Compound; Case; Functional; Remark; Bader charge on Sn at the site of attack [e]; Leaving O Bader charge [e]
amorphous phase of SnO₂; reaction Sn-O + H2O → Sn-OH + H-O of one molecule with one Sn-O bond, single representative site, r(Sn–O) = 2.04 Å, 7 O on the target Sn, 3 Sn on the leaving O, angles to the bond 109°/133°, before the molecule is introduced; r²SCAN+rVV10; a learned potential made the glass; 2.57; -1.26